{"compound": "Hf₃Ti₂S₄Se₆", "system": "freestanding sheet", "method": "HSE06", "theoretical widest gap near the Fermi level [eV]": 0.895, "theoretical gap between filled and empty levels [eV]": 0.895}